Computed values

We ran GFN1-xTB (tight binding) on ordered PbS0.25Se0.5Te0.25 (space group #123) (+0.5% (001) biaxial strain) (remark: without LO-TO splitting) and found that its top optical phonon is 245 cm-1.
We ran DFT (PBEsol) on Gd1 Na1 Se2 (space group #166) and found that its lowest optical phonon at the zone centre (negative if imaginary) is 109.1 cm⁻¹.